r2SCAN on HSE06 geometries predicts that Rh on Si's site in 3C-SiC (F-43m) (3C polytype, charge 0, spin 1/2, about C3v symmetry, nucleus: C with 4 Si at 1.89 Å, 5.68 Å from the atom with the most spin) has a net spin on the atom (in its Voronoi cell) of 0.002 electrons. r2SCAN gives an O atom (bonded to 3 Ga; 3.69 Å from the defect) at interstitial H (charge +1; as a hydroxyl; nearest metals Ga at 2.3 Å, Ga at 2.5 Å, Ga at 2.5 Å, Ga at 2.9 Å and Zn at 3.0 Å) in amorphous In-Ga-Zn oxide (In:Ga:Zn = 2:3:1) (remark: not checked against measurements; a learned potential made the glass; includes a lasting rearrangement of the glass; without the cell's charged background, about 0.2 eV higher per unit of positive charge; with the core hole its sign may differ) an initial-state O 1s binding-energy shift (relative to its element's mean in the defect-free film) of 0.63 eV and an initial-state O 1s binding-energy shift (relative to the same atom without the defect) of 0.70 eV. r2SCAN+rVV10 gives the band of the symmetric C-H stretch of CH3 bonded to N (8 modes per cell) at the reacting site after the step Hf(NMe2)4 → Hf(NMe2)3* + NMe2* on bare GaN(10-10) (1.0 nm² supercell) (remark: the product may have lower forms) a harmonic wavenumber (intensity-weighted mean) of 2944 cm-1, an anharmonic wavenumber (Morse estimate) of 2812 cm-1 and a harmonic wavenumber with D in place of H of 2114 cm-1. PBEsol on HSE06 geometries predicts that a N monovacancy adjacent to substitutional Y on the Al site (V_{N}–Y_{Al}) in AlN (charge -2, spin 1/2, about Cs symmetry, nucleus: N with 4 Al at 1.88 to 1.90 Å, 6.43 Å from the atom with the most spin, mean of 2 alike) has an isotropic ¹⁴N hyperfine coupling a of 2.31 MHz, an axial ¹⁴N hyperfine coupling b (A∥ = a + 2b) of 0.18 MHz, a quadrupole coupling eQVzz/h of ¹⁴N of -0.14 MHz and a net spin on the atom (in its Voronoi cell) of 0.004 electrons.